1. triclinic C₁₄H₂₈CoN₂O₁₂(011) (P1̄), outermost layer HO₂, subsurface H, from the bulk band edges: r²SCAN+U+rVV10 conduction band minimum below the vacuum level 3.83 eV
2. Ba3Ga3N5 (C2/c), (001) surface, ending in half a plane of Ba over N, from the bulk band edges: r2SCAN meta-GGA conduction band minimum below the vacuum level 0.47 eV
3. triclinic ordered Ga₁.₇₅Al₀.₂₅O₃(010) (P1̄), outermost layer O, subsurface Ga, O and Ga, from the bulk band edges: r2SCAN meta-GGA conduction band minimum below the vacuum level 4.62 eV
4. 2H-strontium nickelate(101̄0), outermost layer Sr, subsurface O, from the bulk band edges: HSE06 hybrid DFT conduction band minimum below the vacuum level 2.51 eV
5. ZnSeO3 (Pbca), (010) surface, ending in O over Se, from the bulk band edges: r2SCAN meta-GGA conduction band minimum below the vacuum level 2.02 eV
6. cubic Ba₂ZnTeO₆(111) (Fm3̄m), outermost layer a half-occupied layer of Zn, subsurface BaO₃, from the bulk band edges: HSE06 hybrid DFT conduction band minimum below the vacuum level 3.14 eV
7. MgCd4Te5 (I-4m2), (001) surface, ending in half a plane of Cd over Te, Cd, Te, Cd, Te and Cd, from the bulk band edges: r²SCAN+rVV10 conduction band minimum below the vacuum level 3.93 eV
8. Na3GeTe3 (P21/c), (100) surface, ending in Na over Te, from the bulk band edges: HSE06 hybrid DFT conduction band minimum below the vacuum level 2.63 eV
9. monoclinic BiAsN(001) (Cm), outermost layer Bi, subsurface As, from the bulk band edges: HSE06 hybrid DFT conduction band minimum below the vacuum level 3.42 eV
10. triclinic Bi₂AlSe₂BrCl₄(001) (P1̄), outermost layer a half-occupied layer of Cl, subsurface Al, 2 Cl, a half-occupied layer of Cl and Se, from the bulk band edges: r²SCAN+rVV10 conduction band minimum below the vacuum level 6.26 eV
11. triclinic rubidium manganese oxide RbMnO₂(110) (P1̄), outermost layer Rb, subsurface Rb, from the bulk band edges: HSE06 hybrid DFT conduction band minimum below the vacuum level -0.66 eV
12. Co-åkermanite (Ca₂CoSi₂O₇), (110) face, outermost layer Ca, subsurface 2 O, from the bulk band edges: r²SCAN+U conduction band minimum below the vacuum level 1.48 eV
13. rhombohedral MoO₃ (molybdic anhydride) (R3c), (112̄0) face, outermost layer a half-occupied layer of O, subsurface a half-occupied layer of O and O, from the bulk band edges: HSE06 hybrid DFT conduction band minimum below the vacuum level 6.00 eV [lab value: MoO3 (Pnma): electron affinity 6.4 eV]
14. barite-type barium chromate(VI), (210) face, outermost layer O, subsurface O and BaCrO₂, from the bulk band edges: r2SCAN meta-GGA conduction band minimum below the vacuum level 4.77 eV
15. tetragonal bismuth indium sulfide BiIn₂S₄(110) (P4/nnc), outermost layer a half-occupied layer of Bi, subsurface S, from the bulk band edges: r²SCAN+rVV10 conduction band minimum below the vacuum level 3.25 eV
16. triclinic Te₃SeO₈(100) (P1̄), outermost layer O, subsurface O, a half-occupied layer of Te and SeO, from the bulk band edges: r²SCAN+rVV10 conduction band minimum below the vacuum level 3.15 eV
17. tetragonal silver magnesium tin selenide Ag₂MgSnSe₄(103) (I4̄2m), outermost layer Se, subsurface Sn, from the bulk band edges: HSE06 hybrid DFT conduction band minimum below the vacuum level 4.92 eV
18. cubic disilver oxide(111) (Pn3̄m), outermost layer O, subsurface 4 Ag, from the bulk band edges: r2SCAN meta-GGA conduction band minimum below the vacuum level 4.91 eV
19. monoclinic Ag₂HgGeTe₂Se₂(110) (C2), outermost layer a half-occupied layer of Hg, subsurface Se, from the bulk band edges: r²SCAN+rVV10 conduction band minimum below the vacuum level 4.82 eV
20. BaSrSiS4 (P21/m), (001) surface, ending in Ba over S, from the bulk band edges: r²SCAN+rVV10 conduction band minimum below the vacuum level 0.89 eV
21. tetragonal zinc hafnium nitride ZnHfN₂(101) (I4₁/amd), outermost layer ZnN, subsurface HfN, from the bulk band edges: HSE06 hybrid DFT conduction band minimum below the vacuum level 3.00 eV
22. orthorhombic La₂OSe₂(001) (Pnma), outermost layer Se, subsurface La, La, O, Se and Se, from the bulk band edges: r²SCAN+rVV10 conduction band minimum below the vacuum level 3.91 eV
23. tetragonal copper magnesium tin telluride Cu₂MgSnTe₄(103) (I4̄), outermost layer Sn, subsurface Te, from the bulk band edges: r²SCAN+rVV10 conduction band minimum below the vacuum level 4.76 eV
24. rhombohedral CrSiTe₃ (chromium silicon tritelluride) (R3̄), (0001) face, outermost layer 3 Te, subsurface Si, from the bulk band edges: r²SCAN+rVV10 conduction band minimum below the vacuum level 4.64 eV
25. wolframite-type magnesium wolframate(110), outermost layer O, subsurface O, from the bulk band edges: HSE06 hybrid DFT conduction band minimum below the vacuum level 4.72 eV
26. chalcopyrite AgGaSe2 (I-42d), (102) surface, ending in Se over Ag2Ga2Se2, from the bulk band edges: HSE06 hybrid DFT conduction band minimum below the vacuum level 4.58 eV
27. monoclinic manganese fluoride MnF₅(011) (P2₁), outermost layer F, subsurface F and F, from the bulk band edges: r²SCAN+rVV10 (remark: The electron affinity lies outside the usual range, so it may be wrong) conduction band minimum below the vacuum level 9.25 eV
28. C14H16Ag2F6N6O8S2 (C2/m), (20-1) surface, ending in F over C, 2 F, 2 O, S, 2 H, OH, O, H, 2 H, CH2 and 3 C, from the bulk band edges: r²SCAN+rVV10 conduction band minimum below the vacuum level 4.21 eV
29. cubic Hf₃SiO₈(111) (P4̄3m), outermost layer 3 O, subsurface O and Hf₃Si, from the bulk band edges: r2SCAN meta-GGA conduction band minimum below the vacuum level 3.47 eV
30. triclinic strontium molybdenum nitride Sr₅Mo₂N₇(001) (P1̄), outermost layer Mo, subsurface N, from the bulk band edges: r2SCAN meta-GGA conduction band minimum below the vacuum level 2.15 eV
31. Li2SnS3 (C2/c), (13-3) surface, ending in Li2SnS3 over Li2SnS3, from the bulk band edges: HSE06 hybrid DFT conduction band minimum below the vacuum level 4.10 eV
32. triclinic Ti₂O(PO₄)₂(101) (P1̄), outermost layer O, subsurface O, P, 2 O, OP and 2 O, from the bulk band edges: r2SCAN meta-GGA conduction band minimum below the vacuum level 7.03 eV